Computed values

r2SCAN+rVV10 run on non-crystalline AlMgBSiOxNy (Al:Mg:B:Si = 61:17:14:8, O:N = 88:12) (remark: a learned potential made the glass) finished: high-frequency dielectric constant = 2.85, static dielectric constant ε0 = 7.83
r2SCAN+rVV10 run on non-crystalline Zn0.69Ga0.22In0.09O1.16 (remark: a learned potential made the glass) finished: high-frequency dielectric constant = 4.06, static dielectric constant ε0 = 13.9
r2SCAN+rVV10 run on non-crystalline Al0.48Hf0.33Ti0.19O1.76 (remark: a learned potential made the glass) finished: high-frequency dielectric constant = 3.89, static dielectric constant ε0 = 15.6
r2SCAN+rVV10 run on non-crystalline Ge8P7S31Se54 (remark: a learned potential made the glass) finished: high-frequency dielectric constant = 6.00, static dielectric constant ε0 = 8.73
r2SCAN+rVV10 run on non-crystalline Zn0.6Sn0.32Al0.08O1.36 (remark: a learned potential made the glass) finished: high-frequency dielectric constant = 4.07, static dielectric constant ε0 = 13.0
r2SCAN+rVV10 run on non-crystalline Sn0.31Zn0.3Mg0.24Ga0.15O1.385 (remark: a learned potential made the glass) finished: high-frequency dielectric constant = 3.85, static dielectric constant ε0 = 13.8
r2SCAN+rVV10 run on non-crystalline Hf0.88Si0.12O2 (remark: a learned potential made the glass) finished: high-frequency dielectric constant = 4.15, static dielectric constant ε0 = 17.7
r2SCAN+rVV10 run on non-crystalline Ge23Sb18Se41Te18 (remark: a learned potential made the glass) finished: high-frequency dielectric constant = 11.9, static dielectric constant ε0 = 26.0